Computed values

PBE run on La2YLuO6 (space group P3m1, trigonal), biaxially strained by -1.5% in the (0001) plane finished: volume per atom = 14.9 Å3/atom
PBE+D3 run on InGa2AlSb4 (space group R3m, rhombohedral), biaxially strained by +2% in the (11-20) plane finished: volume per atom = 32.3 Å3/atom
rSCAN run on ordered AlP0.75As0.25 (space group Amm2, orthorhombic), uniaxial strain ∥ [010]: +2.4%, transverse dimensions constant finished: calculated lowest direct bandgap = 1.670 eV
GFN1-xTB (tight binding) run on CdMgGa4O8 (space group F-43m), +1% biaxial strain in the (001) plane finished: E_strain = 0.566 meV per atom, average in-plane stress (σxx + σyy)/2 (tensile > 0) = 0.784 GPa